molybdenum (Im-3m), atomic H_ads on the (110) face, unreconstructed, with the step along [1-11], on the vicinal (5 4 -1) surface with terraces 11.5 Å wide, one H per 8.1 Å of step by r²SCAN+rVV10 on rescaled PBEsol geometries (remark: not checked against measurements) -> step binding energy (most stable step site vs. most stable terrace site, positive if the step is favored) 0.09 eV, ΔE_step per unit step length (H, terrace → step) -12 meV/Å, dilute-limit Boltzmann estimate of log10(best step site occupancy/best terrace site occupancy) at 25 °C 1.6, dilute-limit Boltzmann estimate of log10(best step site occupancy/best terrace site occupancy) at 200 °C 1.0, dilute-limit Boltzmann estimate of log10(best step site occupancy/best terrace site occupancy) at 400 °C 0.7
copper (Fm-3m), Ag solute atom at the (111) surface, unreconstructed, with the A step (close-packed, with a square microfacet), on the vicinal (557) surface with terraces 12.4 Å wide, one Ag per 7.6 Å of step by DFT (PBEsol) (remark: not checked against measurements) -> step binding energy (most stable step site vs. most stable terrace site, positive if the step is favored) 0.17 eV, ΔE_step per unit step length (Ag, terrace → step) -22 meV/Å, dilute-limit Boltzmann estimate of log10(best step site occupancy/best terrace site occupancy) at 25 °C 2.8, dilute-limit Boltzmann estimate of log10(best step site occupancy/best terrace site occupancy) at 200 °C 1.8, dilute-limit Boltzmann estimate of log10(best step site occupancy/best terrace site occupancy) at 400 °C 1.3